DFT results

Q: What does PBEsol give for the point defect B_i in AlRu (space group Pm-3m, No. 221) (remark: not checked against measurements)?
A: The formation energy above that of the most favorable B site, at the Ru-rich extreme where the formation energy of a native defect falls to zero is 0.59 eV, the formation energy above that of the most favorable B site, at the Al-rich extreme where the formation energy of a native defect falls to zero is 0.00 eV and the E_f − E_f,min for B sites at mid-range chemical potentials is 0.02 eV.

Task: estimate the r²SCAN result for interstitial B in TiSi2 (space group Cmcm) (remark: not checked against measurements).
Answer: formation energy above that of the most favorable B site, at the Ti-rich extreme where the formation energy of a native defect falls to zero 2.58 eV, formation energy above that of the most favorable B site, at the Si-rich extreme where the formation energy of a native defect falls to zero 1.36 eV and E_f − E_f,min for B sites at mid-range chemical potentials 1.97 eV

Q: What does PBEsol give for the point defect B_i in W (space group Im-3m, No. 229) (remark: not checked against measurements)?
A: The formation energy relative to the most stable B site is 0.00 eV.

Q: What does PBEsol give for the point defect B_i in PtSi (space group Pnma, No. 62) (remark: not checked against measurements; the crystal distorts easily, so it may depend on the cell; a host atom left its site as it relaxed)?
A: The formation energy above that of the most favorable B site, at the Pt-rich extreme where the formation energy of a native defect falls to zero is 2.20 eV, the formation energy above that of the most favorable B site, at the Si-rich extreme where the formation energy of a native defect falls to zero is 1.89 eV and the E_f − E_f,min for B sites at mid-range chemical potentials is 1.72 eV.

Task: estimate the PBEsol result for off-center B on the Ni site in Ni2Si (space group Pnma, No. 62) (4c nickel site, first neighbor a silicon atom 2.29 Å away) (remark: not checked against measurements; a host atom left its site as it relaxed).
Answer: formation energy above that of the most favorable B site, at the Ni-rich extreme where the formation energy of a native defect falls to zero 2.96 eV, formation energy above that of the most favorable B site, at the Si-rich extreme where the formation energy of a native defect falls to zero 0.00 eV and E_f − E_f,min for B sites at mid-range chemical potentials 1.33 eV

Q: What does r²SCAN give for off-center B on the Nb site in NbSi2 (space group P6_222, No. 180) (remark: not checked against measurements)?
A: The formation energy above that of the most favorable B site, at the Nb-rich extreme where the formation energy of a native defect falls to zero is 5.76 eV, the formation energy above that of the most favorable B site, at the Si-rich extreme where the formation energy of a native defect falls to zero is 0.77 eV and the E_f − E_f,min for B sites at mid-range chemical potentials is 3.04 eV.

Q: What does r²SCAN give for the point defect B_i in Ag (space group Fm-3m, No. 225) (remark: not checked against measurements)?
A: The formation energy relative to the most stable B site is 0.00 eV.

Q: What does RPBE give for the point defect B_Si in CoSi (space group P2_13, No. 198) (remark: not checked against measurements)?
A: The formation energy above that of the most favorable B site, at the Co-rich extreme where the formation energy of a native defect falls to zero is 0.00 eV, the formation energy above that of the most favorable B site, at the Si-rich extreme where the formation energy of a native defect falls to zero is 0.00 eV and the E_f − E_f,min for B sites at mid-range chemical potentials is 0.00 eV.

Task: estimate the PBEsol result for the point defect B_i in MoSi2 (space group I4/mmm, No. 139) (remark: not checked against measurements; may not be converged with the cell's size).
Answer: formation energy above that of the most favorable B site, at the Mo-rich extreme where the formation energy of a native defect falls to zero 2.17 eV, formation energy above that of the most favorable B site, at the Si-rich extreme where the formation energy of a native defect falls to zero 0.00 eV and E_f − E_f,min for B sites at mid-range chemical potentials 0.73 eV

Task: estimate the PBEsol result for interstitial B in NiAl (space group Pm-3m) (remark: not checked against measurements).
Answer: formation energy above that of the most favorable B site, at the Ni-rich extreme where the formation energy of a native defect falls to zero 1.92 eV, formation energy above that of the most favorable B site, at the Al-rich extreme where the formation energy of a native defect falls to zero 1.21 eV and E_f − E_f,min for B sites at mid-range chemical potentials 1.43 eV

Q: What does PBEsol give for off-center B on the Rh site in RhSi (space group Pnma, No. 62) (remark: not checked against measurements)?
A: The formation energy above that of the most favorable B site, at the Rh-rich extreme where the formation energy of a native defect falls to zero is 5.13 eV, the formation energy above that of the most favorable B site, at the Si-rich extreme where the formation energy of a native defect falls to zero is 0.42 eV and the E_f − E_f,min for B sites at mid-range chemical potentials is 2.12 eV.

Task: estimate the RPBE result for the point defect B_i in Au (space group Fm-3m, No. 225) (remark: not checked against measurements).
Answer: formation energy relative to the most stable B site 0.00 eV

Q: What does RPBE give for off-center B on the Al site in Al2Cu (space group I4/mcm, No. 140) (remark: not checked against measurements)?
A: The formation energy above that of the most favorable B site, at the Cu-rich extreme where the formation energy of a native defect falls to zero is 0.59 eV, the formation energy above that of the most favorable B site, at the Al-rich extreme where the formation energy of a native defect falls to zero is 1.00 eV and the E_f − E_f,min for B sites at mid-range chemical potentials is 0.78 eV.

Task: estimate the PBEsol result for the point defect B_i in TiSi (space group Pnma, No. 62) (remark: not checked against measurements).
Answer: formation energy above that of the most favorable B site, at the Ti-rich extreme where the formation energy of a native defect falls to zero 2.91 eV, formation energy above that of the most favorable B site, at the Si-rich extreme where the formation energy of a native defect falls to zero 0.24 eV and E_f − E_f,min for B sites at mid-range chemical potentials 1.25 eV

Task: estimate the r²SCAN result for the point defect B_Si in NiSi2 (space group Fm-3m, No. 225) (remark: not checked against measurements; the real crystal may never be dilute in its defects).
Answer: formation energy above that of the most favorable B site, at the Ni-rich extreme where the formation energy of a native defect falls to zero 0.00 eV, formation energy above that of the most favorable B site, at the Si-rich extreme where the formation energy of a native defect falls to zero 1.13 eV and E_f − E_f,min for B sites at mid-range chemical potentials 0.01 eV

Task: estimate the RPBE result for the point defect B_Ru in Ru (space group P6_3/mmc, No. 194) (remark: not checked against measurements).
Answer: formation energy relative to the most stable B site 1.06 eV